DFT results

Compound	Case	Method	Remark	Relaxation energy in charge state -1, from the equilibrium geometry of charge state -2 [eV]	Huang-Rhys parameter for charge state -1, from the relaxed geometry of charge state -2	Effective phonon energy ħΩ in charge state -1, along the -1/-2 configuration coordinate [meV]	Relaxation energy in charge state -2, from the equilibrium geometry of charge state -1 [eV]	Huang-Rhys parameter for charge state -2, from the relaxed geometry of charge state -1	Effective phonon energy ħΩ in charge state -2, along the -1/-2 configuration coordinate [meV]
m-HfO2	O monovacancy next to Nb at the Hf position (VO–NbHf), on the O site with 4 Hf neighbours at a mean 2.20 Å, net spin 2 μB at charge -1 and 1 μB at charge -2	DD-r2SCAN	such values missed their lab check	0.87	24	28	0.76	21	28